r²SCAN run on Mg₂S₄SeZn₃ (I4̄m2, #119) finished: lattice parameter along the a axis = 3.916 angstrom, unit-cell parameter c = 27.90 angstrom, crystallographic density D_x = 3.509 g cm⁻³, nearest-neighbor distance averaged over all atoms = 2.388 angstrom
r²SCAN run on ordered Mg₀.₈Zn₀.₂O (I4/m, #87) finished: lattice parameter along the a axis = 6.663 angstrom, unit-cell parameter c = 4.208 angstrom, crystallographic density D_x = 4.313 g cm⁻³, nearest-neighbor distance averaged over all atoms = 2.088 angstrom, minimum first-shell distance around Zn = 2.104 angstrom, longest Zn bond length in the first coordination shell = 2.141 angstrom
r²SCAN run on ordered Si₀.₅Sn₀.₅ (Pmna, #53) finished: lattice parameter along the a axis = 4.189 angstrom, b-axis lattice constant = 8.548 angstrom, unit-cell parameter c = 5.941 angstrom, crystallographic density D_x = 4.584 g cm⁻³, nearest-neighbor distance averaged over all atoms = 2.488 angstrom
HSE run on Cl₆Cs₂InLi (P3̄m1, #164), uniaxial strain ε = +1.5% along [11̄00] finished: lattice parameter along the a axis = 7.509 angstrom, unit-cell parameter c = 6.296 angstrom, crystallographic density D_x = 3.275 g cm⁻³, nearest-neighbor distance averaged over all atoms = 2.766 angstrom, minimum first-shell distance around Cl = 2.522 angstrom, longest Cl bond length in the first coordination shell = 2.593 angstrom
r²SCAN run on BaMgAu2Zn2 (C2/m) finished: lattice parameter along the a axis = 7.831 angstrom, b-axis lattice constant = 4.532 angstrom, unit-cell parameter c = 7.616 angstrom, crystallographic density D_x = 8.433 g cm⁻³, nearest-neighbor distance averaged over all atoms = 2.822 angstrom, average bond length from Mg to its 12 closest atoms = 2.951 angstrom
r²SCAN run on iron monoaluminide (Imma, #74), external pressure of 6 GPa (remark: doubtful: the cells may differ in a second way, such as a distortion that only some of them made, so their differences needn't come from the stated change) finished: lattice parameter along the a axis = 2.877 angstrom, b-axis lattice constant = 4.110 angstrom, unit-cell parameter c = 8.325 angstrom, crystallographic density D_x = 5.590 g cm⁻³, nearest-neighbor distance averaged over all atoms = 2.435 angstrom, minimum first-shell distance around Fe = 2.353 angstrom [experimental value: FeAl (Pm-3m) at ambient pressure: density = 5.56 g/cm³]
r²SCAN run on Ge₃Si₂Sn (Cm, #8) finished: lattice parameter along the a axis = 13.43 angstrom, b-axis lattice constant = 4.052 angstrom, unit-cell parameter c = 5.742 angstrom, crystallographic density D_x = 4.611 g cm⁻³, nearest-neighbor distance averaged over all atoms = 2.428 angstrom, angle between the a and c axes of the conventional cell = 115.2 deg
r²SCAN+D3(BJ) run on Bi4SOSe2Cl4 (Cm) finished: lattice parameter along the a axis = 23.02 angstrom, b-axis lattice constant = 3.945 angstrom, unit-cell parameter c = 7.534 angstrom, crystallographic density D_x = 6.042 g cm⁻³, nearest-neighbor distance averaged over all atoms = 2.616 angstrom, angle between the a and c axes of the conventional cell = 108.0 deg
r²SCAN run on HfRh2Cu (P4/mmm) finished: lattice parameter along the a axis = 4.012 angstrom, unit-cell parameter c = 3.623 angstrom, crystallographic density D_x = 12.75 g cm⁻³, nearest-neighbor distance averaged over all atoms = 2.703 angstrom
r²SCAN run on IrPt₄ (I4/m, #87) finished: lattice parameter along the a axis = 6.199 angstrom, unit-cell parameter c = 3.919 angstrom, crystallographic density D_x = 21.45 g cm⁻³, nearest-neighbor distance averaged over all atoms = 2.755 angstrom, minimum first-shell distance around Pt = 2.753 angstrom, longest Pt bond length in the first coordination shell = 2.804 angstrom
r²SCAN run on In5PAs2Sb2 (R3m) finished: lattice parameter along the a axis = 4.417 angstrom, unit-cell parameter c = 54.23 angstrom, crystallographic density D_x = 5.427 g cm⁻³, nearest-neighbor distance averaged over all atoms = 2.657 angstrom
r²SCAN run on GaInPSb (R3m, #160) finished: lattice parameter along the a axis = 4.249 angstrom, unit-cell parameter c = 41.97 angstrom, crystallographic density D_x = 5.120 g cm⁻³, nearest-neighbor distance averaged over all atoms = 2.536 angstrom
HSE run on ordered InP₀.₇₅As₀.₂₅ (P3m1, #156), uniaxial strain ε = +0.8% along [0001] finished: lattice parameter along the a axis = 4.195 angstrom, unit-cell parameter c = 13.90 angstrom, crystallographic density D_x = 4.916 g cm⁻³, nearest-neighbor distance averaged over all atoms = 2.573 angstrom, minimum first-shell distance around P = 2.567 angstrom, longest P bond length in the first coordination shell = 2.575 angstrom
r²SCAN run on Ga4AsBi3 (R3m) finished: lattice parameter along the a axis = 4.376 angstrom, unit-cell parameter c = 42.92 angstrom, crystallographic density D_x = 6.866 g cm⁻³, nearest-neighbor distance averaged over all atoms = 2.635 angstrom
r²SCAN run on InSe₄Ta (P2/c, #13), uniaxial strain ε = -1% along [100] finished: lattice parameter along the a axis = 5.910 angstrom, b-axis lattice constant = 7.712 angstrom, unit-cell parameter c = 6.551 angstrom, crystallographic density D_x = 6.811 g cm⁻³, nearest-neighbor distance averaged over all atoms = 2.558 angstrom, minimum first-shell distance around In = 2.671 angstrom
GGA-PBEsol run on CdMgS₅Zn₃ (R3m, #160) finished: lattice parameter along the a axis = 3.883 angstrom, unit-cell parameter c = 48.05 angstrom, crystallographic density D_x = 3.916 g cm⁻³, nearest-neighbor distance averaged over all atoms = 2.350 angstrom, minimum first-shell distance around S = 2.309 angstrom, longest S bond length in the first coordination shell = 2.508 angstrom
r²SCAN run on Ru₂ScZr (P4/mmm, #123) finished: lattice parameter along the a axis = 3.231 angstrom, unit-cell parameter c = 6.442 angstrom, crystallographic density D_x = 8.354 g cm⁻³, nearest-neighbor distance averaged over all atoms = 2.789 angstrom
r²SCAN run on Ga₂MgS₃Se (P1, #1) finished: lattice parameter along the a axis = 5.548 angstrom, b-axis lattice constant = 5.622 angstrom, unit-cell parameter c = 6.457 angstrom, crystallographic density D_x = 3.485 g cm⁻³, nearest-neighbor distance averaged over all atoms = 2.327 angstrom
r²SCAN run on BaRh₂Sn (R3̄m, #166), uniaxial strain ε = +0.75% along [0001] finished: lattice parameter along the a axis = 4.571 angstrom, unit-cell parameter c = 16.90 angstrom, crystallographic density D_x = 7.524 g cm⁻³, nearest-neighbor distance averaged over all atoms = 2.792 angstrom, minimum first-shell distance around Ba = 3.177 angstrom, longest Ba bond length in the first coordination shell = 3.177 angstrom
r²SCAN run on Au₂Pt₃ (P3̄m1, #164), ε_biax = +1% in the (112̄0) plane finished: lattice parameter along the a axis = 2.808 angstrom, unit-cell parameter c = 12.05 angstrom, crystallographic density D_x = 19.95 g cm⁻³, nearest-neighbor distance averaged over all atoms = 2.767 angstrom, minimum first-shell distance around Pt = 2.767 angstrom, longest Pt bond length in the first coordination shell = 2.919 angstrom
r²SCAN run on TaAs (I41md), +1.5% uniaxial strain along [001] finished: lattice parameter along the a axis = 3.425 angstrom, unit-cell parameter c = 11.92 angstrom, crystallographic density D_x = 12.15 g cm⁻³, nearest-neighbor distance averaged over all atoms = 2.619 angstrom, minimum first-shell distance around Ta = 2.619 angstrom, longest Ta bond length in the first coordination shell = 2.621 angstrom [experimental value: unstrained TaAs (body-centered tetragonal, I41md): a = 3.435, c = 11.641 Å]
r²SCAN run on GeLa₂Rh₃ (R3̄m, #166), ε_biax = -3% in the (0001) plane finished: lattice parameter along the a axis = 5.557 angstrom, unit-cell parameter c = 12.32 angstrom, crystallographic density D_x = 9.962 g cm⁻³, nearest-neighbor distance averaged over all atoms = 2.736 angstrom, minimum first-shell distance around La = 2.995 angstrom, longest La bond length in the first coordination shell = 3.346 angstrom
r²SCAN run on AlCNSi (P3m1, #156), ε_biax = +1.5% in the (112̄0) plane finished: lattice parameter along the a axis = 3.120 angstrom, unit-cell parameter c = 5.095 angstrom, crystallographic density D_x = 3.168 g cm⁻³, nearest-neighbor distance averaged over all atoms = 1.859 angstrom, minimum first-shell distance around Si = 1.826 angstrom, longest Si bond length in the first coordination shell = 1.891 angstrom
r²SCAN run on AuI₂Rb₃ (I4/mmm, #139) finished: lattice parameter along the a axis = 5.153 angstrom, unit-cell parameter c = 21.78 angstrom, crystallographic density D_x = 4.061 g cm⁻³, nearest-neighbor distance averaged over all atoms = 3.587 angstrom